Calculated properties

1. MnCoNi2 [C2/m]: LDA mass density 9.690 g cm⁻³, average nearest-neighbor distance ⟨d_NN⟩ 2.391 Å, unit-cell edge length a 8.048 Å, lattice constant b 2.396 Å, unit cell dimension c 4.170 Å, conventional unit-cell parameter β 99.70 deg
2. ordered Sn0.5Si0.125Ge0.375N [P1, triclinic]: mBJ orientationally averaged effective hole mass (harmonic average) 0.784 m_0